First-principles data

Q: What does r2SCAN + SOC give for holes in Be2Ge2As3P (C2) (remark: The undoped crystal's own electrons and holes change the coefficient by 10 μV/K or more up to 10¹⁸ per cm³ at 900 K, and the second set's often at heavier doping and lower temperature too. Those values hang on the gap, and on giving electrons and holes the same relaxation time. r2SCAN usually makes a gap too narrow. HSE06 gives these bands a gap of 1.24 eV)?
A: The Seebeck coefficient at 300 K (doping 1e+18 per cm³) is 399 μV/K, the Seebeck coefficient at 300 K (doping 1e+19 per cm³) is 225 μV/K, the Seebeck coefficient at 300 K (doping 1e+20 per cm³) is 101 μV/K and the Seebeck coefficient at 300 K (doping 1e+21 per cm³) is 36 μV/K.